alpha-Al₂O₃ (space group R3̄c, rhombohedral), Si_Al-Hᵢ pair, overall spin moment 1 μB when the defect charge is +1, 0 μB when it is 0, metastable arrangement when it is +1 | r²SCAN (remark: one charge is never the lowest (negative U)) | mass-weighted lattice relaxation ΔQ between the +1 and 0 charge states 1.81 amu^½ Å | maximum displacement of any atom between the q = +1 and q = 0 geometries 0.49 Å